DFT results

Within GGA-PBEsol, a Lu_Hf center (8-fold site) in Hf₅Si₃ (P6₃/mcm) (1 out of 20) is found to have a density of states within about 0.4 eV of the Fermi energy of 0.489 states/eV per atom.
Ti₁₀B₅CSi₄ (Pm) was studied in LDA, where its density of states within about 0.4 eV of the Fermi energy equals 0.492 states/eV per atom.
Within HSE12s, In substituting for Ag (10-fold site) in Ba5Ag3 (Fmmm) (1 in 12) is found to have a density of states within about 0.4 eV of the Fermi energy of 0.889 states/eV per atom.
Within HSE03, a V_Zr× center in ZrNi₂Zn₃ (P6/mmm) (periodic cell with 36 atoms) is found to have a density of states within about 0.4 eV of the Fermi energy of 0.505 states/eV per atom.